We ran PBEsol ΔSCF on r²SCAN+rVV10 geometries on a C atom (in C7H12HfNO; bonded to H, 2 C and Hf; one of 5 alike) of the adsorbed product of the step O-Hf(C5H5)(NMe2)2* + H2O → O-Hf(C5H5)(NMe2)(OH)* + HNMe2 (earlier: HfCp(NMe2)3 binds at O-H and loses NMe2 as HNMe2) on α-cristobalite SiO2(101) with 4.9 single silanols per nm² (coverage 0.61 per nm²) (remark: not checked against measurements; the product may have lower forms) and found that its C 1s core-level shift (CLS) referenced to the C atom with H, 2 C and Hf neighbors in an isolated HfCp(NMe2)3 molecule is 0.36 eV.